{"compound": "WMo₃S₆Te₂", "space_group": "P-6m2, hexagonal", "method": "HISS", "calculated energy separation between the highest filled and lowest empty states [eV]": 0.000}